Computed values

YPtPdIn (#186), strontium atom occupying an yttrium lattice site (SrY), 1-in-8 replacement; DFT-PBEsol; energy of substitution 1.30 eV
Cu4In3Sn (Pmm2), Pb substituting for In (site 2 of 3), 1 in 12; r2SCAN+SOC (remark: doubtful: it includes the strain energy of another functional's geometry); energy of substitution 0.42 eV
CoSn2 (I4/mcm), Na substituting for Co, 1 in 8; revTPSS (remark: doubtful: it includes the strain energy of another functional's geometry); energy of substitution 1.75 eV
A15 V3Pt (Pm-3n), Sb substituting for Pt, 1 in 8; r2SCAN+SOC (remark: doubtful: it includes the strain energy of another functional's geometry); energy of substitution 1.08 eV
Rb2Mg3GeP4 (#21), silicon atom occupying a phosphorus lattice site (SiP), 1-in-16 replacement; vdW-DF2 (remark: doubtful: it includes the strain energy of another functional's geometry); energy of substitution 2.18 eV
CdIn2O4 (I41/amd), Y substituting for Cd, 1 in 4; DFT-HSE06 (remark: doubtful: it includes the strain energy of another functional's geometry); energy of substitution -4.86 eV
MgCu2GeTe4 (#121), silver atom occupying a copper lattice site (AgCu), 1-in-10 replacement; AM05 (remark: doubtful: it includes the strain energy of another functional's geometry); energy of substitution 0.06 eV
NiCuGa4 (#69), lithium atom occupying a nickel lattice site (LiNi), 1-in-4 replacement; GAM; energy of substitution 1.12 eV
PtTe (#166), tungsten atom occupying a platinum lattice site (WPt), 1-in-14 replacement; PET-OMat-S (machine-learned potential) (remark: doubtful: it includes the strain energy of another functional's geometry); energy of substitution 1.74 eV
BiSbAs2 (#160), germanium atom occupying an antimony lattice site (GeSb), 1-in-7 replacement; r2SCAN+D3(BJ); energy of substitution 0.11 eV
SnF3 (#225), lead atom occupying a tin lattice site (PbSn) (site 2 of 2), 1-in-8 replacement; DFT-PBEsol; energy of substitution -0.37 eV
Mg2TiIn3S8 (R-3m), Bi substituting for Mg, 1 in 4; MACE-MPA-0 (machine-learned potential); energy of substitution 3.10 eV
La2AgSi3 (#69), barium atom occupying a lanthanum lattice site (BaLa) (next to 4 Ag and 8 Si), 1-in-8 replacement; BEEF-vdW (remark: doubtful: it includes the strain energy of another functional's geometry); energy of substitution 0.99 eV
L21 TaCo2Al, palladium atom occupying a tantalum lattice site (PdTa), 1-in-8 replacement; DFT-r2SCAN (remark: doubtful); energy of substitution 1.72 eV
Ti12ZnGa3 (P4/mmm), In substituting for Ga (site 2 of 2), 1 in 6; r2SCAN+SOC (remark: doubtful: it includes the strain energy of another functional's geometry); energy of substitution 0.82 eV
CaMgPt2Al2 (#164), indium atom occupying an aluminum lattice site (InAl), 1-in-12 replacement; WC (remark: doubtful: it includes the strain energy of another functional's geometry); energy of substitution 0.42 eV
orthorhombic InS (Pnnm), W substituting for In, 1 in 16; MACE-MPA-0 (machine-learned potential) (remark: doubtful: it relaxed to a cell whose proportions differ from the given one's by over 8%); energy of substitution 1.76 eV
Nb5Si3 (pentaniobium trisilicide) (#69), gold atom occupying a silicon lattice site (AuSi) (site 2 of 3), 1-in-12 replacement; optB88-vdW (remark: doubtful: it includes the strain energy of another functional's geometry); energy of substitution 2.02 eV
C11b Cr2Al (I4/mmm), Ir substituting for Cr, 1 in 18; MACE-MPA-0 (machine-learned potential); energy of substitution -1.00 eV
Nb2MoSe2Te4 (#156), antimony atom occupying a tellurium lattice site (SbTe) (site 3 of 4), 1-in-16 replacement; OFR2 (remark: doubtful: it includes the strain energy of another functional's geometry); energy of substitution 0.96 eV
Sc5Ge3 (P63/mcm), Hf substituting for Sc (8-fold site), 1 in 20; DFT-r2SCAN; energy of substitution 0.52 eV
CuZnBi, Sn substituting for Bi in a sheet, 1 in 8; SevenNet-0 (machine-learned potential); energy of substitution 0.13 eV
Ni2In3 (P-3m1), Zr substituting for In (11-fold site), 1 in 27; DFT-PBEsol (remark: doubtful); energy of substitution -0.25 eV
orthorhombic magnesium germanium nitride (#33), manganese atom occupying a germanium lattice site (MnGe), 1-in-8 replacement; DFT-PBEsol; energy of substitution 1.48 eV
In7P2As4Sb (#8), lead atom occupying an indium lattice site (PbIn) (site 7 of 7), 1-in-21 replacement; PET-OMAD-S (machine-learned potential); energy of substitution 1.06 eV
In2S2Se (#109), polonium atom occupying a sulfur lattice site (PoS), 1-in-16 replacement; vdW-DF-C09 (remark: doubtful: it includes the strain energy of another functional's geometry); energy of substitution 1.11 eV
Sn4AsTe7 (P-3m1), Br substituting for Te (site 4 of 4), 1 in 21; DFT-HSE06 (remark: doubtful: it includes the strain energy of another functional's geometry); energy of substitution -0.80 eV
Ta2Nb2W7Mo (#156), zirconium atom occupying a niobium lattice site (ZrNb) (14-fold site), 1-in-6 replacement; DFT-r2SCAN; energy of substitution 0.73 eV
YNbN2 (#194), zirconium atom occupying a niobium lattice site (ZrNb), 1-in-8 replacement; DFT-PBEsol; energy of substitution -0.76 eV
RhTe6I3 (#167), ruthenium atom occupying a rhodium lattice site (RuRh), 1-in-4 replacement; vdW-DF-C09 (remark: doubtful: it includes the strain energy of another functional's geometry); energy of substitution 1.17 eV
Au (Im-3m), Nb substituting for Au, 1 in 32; PET-MAD-S 1.6 (machine-learned potential); energy of substitution 0.24 eV
Ni3Ti-type TiPt3, cadmium atom occupying a titanium lattice site (CdTi) (site 2 of 2), 1-in-8 replacement; DFT-r2SCAN; energy of substitution 2.24 eV